DFT results

compound & space group & system & method & result \\
\hline
TiFeIrSn & F-43m, no. 216 & 119Sn Mössbauer spectrum & r2SCAN & Sn Mössbauer shift δ (w.r.t. CaSnO3 or SnO2) 1.12 mm/s; tin quadrupole splitting Δ -0.08 mm/s; EFG V_zz (Sn) 0.95 ×10²¹ V/m²; EFG asymmetry (Sn) 0.00 \\
ZrCo5B2 & Immm, no. 71 & - & r2SCAN & 4d orbital population per Zr atom (occupied states) 3.0; barycentre of the filled part of the Zr 4d band referenced to the Fermi energy -2.93 eV; 3d orbital population per Co atom (occupied states) 7.8; barycentre of the filled part of the Co 3d band referenced to the Fermi energy -2.75 eV; 2p orbital population per B atom (occupied states) 2.8; barycentre of the filled part of the B 2p band referenced to the Fermi energy -4.35 eV \\